Simulation summary

We ran rev-vdW-DF2 on AlI3 on Mo(111) (remark: this method missed its lab check on binding energies) and found that its harmonic free energy of adsorption at 10 Pa (200 °C) is -3.28 eV, its harmonic free energy of adsorption at 10 Pa (300 °C) is -3.01 eV and its harmonic free energy of adsorption at 10 Pa (400 °C) is -2.74 eV.